According to r2SCAN+rVV10, MoF6 adsorbed on a full inhibitor layer of pyridine (bound by pyridine → C5H4N* + ½ H2; 4.5 per nm²), less one molecule per cell, on clean TiN (100) facet (1.78 nm² supercell) (remark: it binds more strongly between the inhibitors; its electronic state is in doubt; the adsorbed precursor is ionized, so this holds only at about one per cell) has a z(Mo, precursor) − z(top heavy atom, undisturbed layer) of 2.0 Å and an adsorbate net charge from Bader analysis of -0.98 e.